Pt3Ga (I4/mcm) was studied in DFT (r2SCAN), where its density of states within about 0.4 eV of the Fermi level equals 0.511 states/eV per atom. S_i^0 in NbWMoS6 (P3m1) (36-atom simulation cell) was studied in GFN1-xTB (tight binding) (remark: doubtful: it relaxed to a cell whose proportions differ from the given one's by over 8%), where its density of states within about 0.4 eV of the Fermi level equals 0.418 states/eV per atom. Within rev-vdW-DF2, Ti5Mo (P-1) is found to have a density of states within about 0.4 eV of the Fermi level of 1.311 states/eV per atom. Pt9ZnIn2 (P4/mmm) was studied in rVV10, where its density of states within about 0.4 eV of the Fermi level equals 0.723 states/eV per atom.